Simulation summary

amorphous InGaZnO4 with a surface OH density of 6.9 nm⁻², band of the Ga-O stretch of O bonded to Ga and Si (the higher in wavenumber of 2 such; one mode per cell) at the reacting site after the step O-H* + O-Si(SiCl3)Cl2* → (O)2Si(SiCl3)Cl* + HCl (earlier: Si2Cl6 binds at O-H and loses Cl as HCl; SiCl3 = trichlorosilyl), computational cell 1.2 nm² in area by r2SCAN+rVV10 (remark: such values missed their lab check in r2SCAN+rVV10; one small patch, and a learned potential made the glass; the product may have lower forms) => harmonic normal-mode frequency 595 cm⁻¹, ν̃_harm with H replaced by ²H 595 cm⁻¹
amorphous SiO2 with a surface OH density of 4.1 nm⁻², band of the Si-O stretch of O bonded to Ru and Si (mixed with the Si-O stretch of OH bonded to Si; the lower in wavenumber of 2 such; one mode per cell) at the reacting site after the step O-H* + O-Ru(C5H5)* → (O)2Ru* + CpH (earlier: RuCp2 binds at O-H and loses Cp as CpH), computational cell 1.5 nm² in area by PBEsol (remark: such values missed their lab check in r2SCAN+rVV10; one small patch, and a learned potential made the glass; the product may have lower forms) => harmonic normal-mode frequency 877 cm⁻¹
(0001)-oriented α-Al2O3 with a hydroxylated surface (15.3 bridging OH sites/nm²), band of the O-H stretch of weakly hydrogen-bonded OH bonded to two Al and Hf (2 modes per cell) at the reacting site before the step O-H* + (O)2HfCl2* → (O)3HfCl* + HCl (earlier: HfCl4 binds at O-H and loses Cl as HCl, then the grafted group loses Cl as HCl to another O-H), computational cell 1.4 nm² in area by rev-vdW-DF2 (remark: such values missed their lab check in r2SCAN+rVV10) => harmonic band position averaged over modes with intensities as weights 3525 cm⁻¹